Q: What does r2SCAN+rVV10 give for La4 O4 Sb3 in #38?
A: The ΔH_f is -2.72 eV per atom.